SevenNet-0 (machine-learned potential) predicts that PdCu₁₅ (space group P6̄m2) (remark: without LO-TO splitting) has a top optical phonon of 246 cm-1.
hybrid DFT (HSE06) predicts that Hg₃PdGa₂Al₃ (space group P6̄2m) (remark: without LO-TO splitting) has a top optical phonon of 249 cm-1.
MACE-MPA-0 (machine-learned potential) predicts that Ti₆Ga₂S (space group Fm3̄m) (remark: without LO-TO splitting) has a top optical phonon of 441 cm-1.
MACE-MPA-0 (machine-learned potential) gives BaSrMnZn₂As₂O₂ (space group I4mm) (remark: without LO-TO splitting) a top optical phonon of 444 cm-1.
DFT (PBEsol) gives ScPtAuAl (space group F4̄3m) (remark: without LO-TO splitting) a top optical phonon of 260 cm-1.
PET-OMat-S (machine-learned potential) gives V₄W₅ (space group C2/m) (remark: without LO-TO splitting) a top optical phonon of 284 cm-1.
EAM (force field) predicts that Fe4CuPd2Ni (space group P4/mmm) (remark: without LO-TO splitting) has a top optical phonon of 253 cm-1.
EAM (force field) predicts that Co₂NiAl₂ (space group R3m) (remark: without LO-TO splitting) has a top optical phonon of 332 cm-1.
SevenNet-0 (machine-learned potential) predicts that Sc₂Ti₂BiSb (space group I4mm) (remark: without LO-TO splitting) has a top optical phonon of 198 cm-1.
hybrid DFT (HSE06) predicts that Ga4AlInN6 (space group Cmmm) (remark: without LO-TO splitting) has a top optical phonon of 707 cm-1.
MACE-MPA-0 (machine-learned potential) gives MnCoZrSi₂ (space group I4̄m2) (remark: without LO-TO splitting) a top optical phonon of 417 cm-1.
r²SCAN+D3(BJ) predicts that C₃₄H₄₂N₆NiS₄ (space group P1̄) (0.5 GPa) (remark: without LO-TO splitting) has a top optical phonon of 3234 cm-1.
DFT (PBEsol) predicts that Ti4N2O5 (space group I4cm) (remark: without LO-TO splitting) has a top optical phonon of 769 cm-1.
DFT (PBEsol) predicts that NaAc₂FeS₆ (space group Fm3̄m) (remark: without LO-TO splitting) has a top optical phonon of 415 cm-1.
MACE-MPA-0 (machine-learned potential) predicts that MnCu₂Ga (space group P4/mmm) (remark: not the ground state; without LO-TO splitting) has a top optical phonon of 219 cm-1.
MACE-MPA-0 (machine-learned potential) gives WCrIr₆ (space group P4/mmm) (remark: without LO-TO splitting) a top optical phonon of 199 cm-1.
rVV10 gives C₆H₁₀O₃ (space group P3₂) (2 GPa) (remark: without LO-TO splitting) a top optical phonon of 3273 cm-1.
SevenNet-0 (machine-learned potential) predicts that Zr₂Mn₆B (space group Fm3̄m) (remark: without LO-TO splitting) has a top optical phonon of 588 cm-1.
MACE-MPA-0 (machine-learned potential) gives ZnTiN₂ (space group I4̄2d) (remark: without LO-TO splitting) a top optical phonon of 720 cm-1.
hybrid DFT (HSE06) gives Nb₂VAu₂ (space group I4/mmm) (remark: without LO-TO splitting) a top optical phonon of 290 cm-1.
DFT (PBEsol) gives Zr₃Nb₃Ir₂ (space group Pmm2) (remark: without LO-TO splitting) a top optical phonon of 283 cm-1.
DFT (PBEsol) predicts that Ca₄Zr₃O₁₀ (space group I4/mmm) (remark: without LO-TO splitting) has a top optical phonon of 793 cm-1.
HSE06+D3(BJ) predicts that CH₆F₆N₃As (space group R3̄m) (remark: without LO-TO splitting) has a top optical phonon of 3727 cm-1.
DFT (PBEsol) predicts that La2SiO2 (space group I4/mmm) (remark: without LO-TO splitting) has a top optical phonon of 461 cm-1.
PET-OMat-S (machine-learned potential) gives FeCuBi₂O₆ (space group R3) (remark: not the ground state; without LO-TO splitting) a top optical phonon of 555 cm-1.
DFT (r2SCAN) predicts that YbSe (space group Pm3̄m) (constrained to the PuSe lattice) (remark: without LO-TO splitting) has a top optical phonon of 71 cm-1.
DFT (r2SCAN) predicts that Ag₂HgSiSeTe₃ (space group Cm) (remark: without LO-TO splitting) has a top optical phonon of 408 cm-1.
SevenNet-l3i5+D3(BJ) (machine-learned potential) gives Nb₃TeCl₇ (space group P3m1) (remark: without LO-TO splitting) a top optical phonon of 355 cm-1.
DFT (PBEsol) gives Ta₃MoN₂ (space group P3m1) (remark: without LO-TO splitting) a top optical phonon of 565 cm-1.
Stillinger-Weber (force field) gives Hg2Zn4SSe5 (space group Cm) (remark: without LO-TO splitting) a top optical phonon of 406 cm-1.
DFT (PBEsol) gives CsAgBr₂F (space group I4/mmm) (remark: without LO-TO splitting) a top optical phonon of 408 cm-1.
MACE-MPA-0 (machine-learned potential) gives FeNiSb (space group P6̄2m) (remark: not the ground state; without LO-TO splitting) a top optical phonon of 260 cm-1.